Calculated properties

* amorphous Zr0.55Si0.36Hf0.09O2: DFT (r2SCAN) (remark: a learned potential made the glass) dielectric constant κ (static) 13.404
* amorphous Hf0.6W0.4O2.4: r²SCAN+rVV10 (remark: a learned potential made the glass; the cells have voids) site-averaged Hf Born charge 5.19 e, site-averaged O Born charge -2.19 e, site-averaged W Born charge 5.34 e
* amorphous HfLuAlOxNy (Hf:Lu:Al = 73:16:11, O:N = 50:50): r²SCAN+rVV10 (remark: a learned potential made the glass) site-averaged Al Born charge 2.75 e, site-averaged Hf Born charge 4.78 e, site-averaged Lu Born charge 3.76 e, site-averaged N Born charge -3.22 e, site-averaged O Born charge -2.65 e
* amorphous Ti51Zr49 oxide: DFT (r2SCAN) (remark: a learned potential made the glass) dielectric constant κ (static) 29.187
* amorphous Al0.56Ti0.29Sc0.15O1.645: r²SCAN+rVV10 (remark: a learned potential made the glass) harmonic lattice specific heat C_V at 500 K 0.908 J g⁻¹ K⁻¹, harmonic lattice specific heat C_V at 600 K 0.950 J g⁻¹ K⁻¹
* amorphous Zr45Hf34Y21 oxynitride with 8% N: r²SCAN+rVV10 (remark: a learned potential made the glass; this method failed its lab check; its conductivities tend to be low) AF thermal conductivity at 600 K 1.05 W/mK
* amorphous Si–C–N–H (51 at.% Si, 21 at.% C, 15 at.% N and 13 at.% H, 2.253 g/cm3): r²SCAN+rVV10 (remark: a learned potential made the glass) site-averaged C Born charge -2.60 e, site-averaged H Born charge -0.52 e, site-averaged N Born charge -2.88 e, site-averaged Si Born charge 2.05 e
* amorphous SiAlOxNy (Si:Al = 61:39, O:N = 58:42): r²SCAN+rVV10 (remark: a learned potential made the glass) Cahill–Pohl κ_min at room temperature 1.4 W/mK, Cahill–Pohl κ_min(T → ∞) 1.9 W/mK, v_L 8.33 km/s, transverse speed of sound 4.74 km/s